Simulation summary

clean monoclinic HfO<sub>2</sub>(-111), ordered monolayer of the carboxylic acid C8H8O2 (R-COOH → RCOO* + H*, R = benzyl, H* on a surface anion), areal density 4.58 nm⁻², 2-molecule supercell by optB88-vdW on rev-vdW-DF2 geometries (remark: not checked against measurements) → energy change per molecule on reaction of the gas with the uncoated surface (negative if energy is released) -2.57 eV
bare SnO<sub>2</sub>(110) in the rutile structure, ordered monolayer of the carboxylic acid C13H23F3O2 (R-COOH → RCOO* + H*, R = 12,12,12-trifluorododecyl, H* on a surface anion), areal density 2.33 nm⁻², 1-molecule supercell by rev-vdW-DF2 (remark: not checked against measurements; sensitive to the slab's thickness) → energy change per molecule on reaction of the gas with the uncoated surface (negative if energy is released) -3.43 eV, SAM formation energy per area vs the unfunctionalized surface and gas-phase precursor (favorable when negative) -8.0 eV/nm²